Q: What does r2SCAN+SOC give for the (110) face of La-Ag compound LaAg2 (Imma) (8.0 Å thick layer)?
A: The theoretical band gap is 0.0 eV.